Calculated properties

We ran LAK on r2SCAN geometries on an O atom (bonded to 2 Ga and 1 Zn; 3.00 Å from the defect) at an O vacancy (charge +2; the missing O was bonded to 1 Ga and 2 Zn; nearest metals Zn at 1.9 Å, Ga at 2.1 Å, Zn at 2.6 Å, Zn at 2.8 Å and Zn at 3.3 Å) in amorphous InGaZnO₄ (a-InGaZnO₄) (remark: such values missed their lab check; a learned potential made the glass) and found that its ¹⁷O quadrupolar coupling constant C_Q is 4.73 MHz. We ran PBEsol ΔSCF on r2SCAN+rVV10 geometries on a C atom (bonded to 3 C and Ru; one of 3 alike) of intact adsorbed (2,4-dimethylpentadienyl)(ethylcyclopentadienyl)ruthenium on Ru(0001), with a quarter layer of O in hcp hollows (2×2) (coverage 0.99 per nm²) (remark: not checked against measurements) and found that its core-level C 1s binding-energy shift (relative to C bonded to 3 C and Ru in gaseous Ru(EtCp)(dmpd), 1.42, 1.43, 1.50 and 2.23 Å from its heavy neighbours, after adding the adsorbate-free surface's work function) is 0.38 eV. When gaseous TeF5 (name: tellurium pentafluoride) is calculated with ωB97M-V//ωB97X-D3(BJ), the contribution of fluorine 2p atomic orbitals to the molecular orbital holding the excess electron in the relaxed anion is 57 %, the contribution of tellurium 5s atomic orbitals to the molecular orbital holding the excess electron in the relaxed anion is 23 %, the contribution of tellurium 5p atomic orbitals to the molecular orbital holding the excess electron in the relaxed anion is 17 % and the rms radius of the added electron's orbital at the anion equilibrium geometry is 1.9 Å. When Rh/Cl/Si(100)-(2×1) (single Rh adatom, one Cl per dimer atom) is calculated with rev-vdW-DF2 (remark: the same calculation in r2SCAN+rVV10 missed its lab check on metal adatoms; the adatom is metastable, as it's lower once it enters or rearranges the surface; it lies within the top layers, so is no ordinary adatom), the adatom adsorption energy, E_ads = E(slab+atom) − E(slab) − E(atom) is -4.931 eV. We ran HSE06 on r2SCAN+rVV10 geometries on t-phase Hf₀.₅Zr₀.₅O₂ (P42/nmc) with 6.25% Ga (cation-site basis) and 1.56% compensating O vacancies (O-site basis) (polar-phase (111) in-plane lattice, ε_∥ = +1%, this phase in its lowest-energy epitaxial orientation, single quasirandom Hf₁₅Zr₁₅Ga₂O₆₃ supercell) (remark: not checked against measurements; the tetragonal cell is distorted, and is tetragonal only on average) and found that its calculated bandgap energy (counting any defect levels) is 5.8 eV. When hexagonal 4H-LaErO₃ (unstressed P1 phase) is calculated with r2SCAN+rVV10 (remark: not checked against measurements; the 4H hexagonal cell is probably only metastable; the 4H hexagonal cell is partly reconstructed; the 4H hexagonal cell's phonons weren't tested), the mean lanthanum–ligand distance is 2.442 Å, the CN_eff(La) is 6, the mean erbium–ligand distance is 2.239 Å and the CN_eff(Er) is 5.6. We ran transition-state theory on HSE06-D3(BJ)//r2SCAN+rVV10 on the reaction N-H* + Hf(NMe2)4 → N-Hf(NMe2)3* + HNMe2 (Hf(NMe2)4 = tetrakis(dimethylamido)hafnium) at a full inhibitor layer of butyltrihydroxysilane (bound by Si(nBu)(OH)3 + NH2* → SiC4H11O3* + NH3; 3.4 per nm²) on amorphous Si3N4 with 4.3 NH2 and 4.3 NH per nm² (1.16 nm² cell, gas at 10 Pa) (remark: not checked against measurements; from a constrained structure, not a true saddle; its edge-sharing tetrahedra may be unusually reactive; one patch of a glass that a learned potential made; the final products' energy is unknown; the slab has a lower form; with estimated vibrations) and found that its log10 of net reaction events per site per second at 150 °C, disregarding competing reactions is -82.9, its log10 of net reaction events per site per second at 250 °C, disregarding competing reactions is -68.3 and its log10 of net reaction events per site per second at 350 °C, disregarding competing reactions is -58.4. When bis(ethylbenzene)molybdenum adsorbed on a full inhibitor layer of (dimethylamino)trimethylsilane (bound by SiMe3(NMe2) + H* → SiC3H9* + C2H7N; 2.8 per nm²), less one molecule per cell, on amorphous SiO₂ with 4.1×10¹⁴ OH/cm² (1.45 nm² periodic slab, gas held at 10 Pa) is calculated with transition-state theory on rev-vdW-DF2//r2SCAN+rVV10 (remark: not checked against measurements; one patch of a glass that a learned potential made; the slab has a lower form; with estimated vibrations), the log10 θ_eq of the intact molecule at 250 °C, neglecting reactions is -8.0.